First-principles data

crystal & space group & case & method & remark & result \\
\hline
beta-tin-type InSb & I-4m2 & (100) surface, 5.8 Å film & GGA-PBEsol & - & electronic DOS in a window of about ±0.2 eV centered on the Fermi energy 0.377 states/eV per atom \\
MgZn$_{5}$O$_{6}$ & P3m1, no. 156 & neutral Zn monovacancy (VZn) (site 5 of 5), 36-atom cell, from the pure elements & MACE-MPA-0 (machine-learned potential) & - & ΔE$_{f}$ 4.56 eV \\
KAg$_{3}$H$_{2}$N$_{2}$ & R3m, no. 160 & - & GGA-PBE & doubtful: the cell and its end members may not have kept one structure & enthalpy of mixing ΔH$_{mix}$ from the R3m end members K$_{2}$HN and Ag$_{2}$HN 117.3 meV/atom \\
Cd$_{2}$AsI & P3m1, no. 156 & two-dimensional structure, 2 layers & PBE+D3(BJ)+SOC & doubtful & conduction band minimum below the vacuum level 3.89 eV \\